| compound | space group | case | theory | calculated largest energy gap near the Fermi level [eV] | calculated gap between the highest occupied and lowest unoccupied levels [eV] |
|---|---|---|---|---|---|
| ScAgSe$_2$ | P$\bar{3}$m1 | Hf$_\text{Sc}$ center, sublattice concentration 1/9 | DFT (r2SCAN) | 0.949 | 0.000 |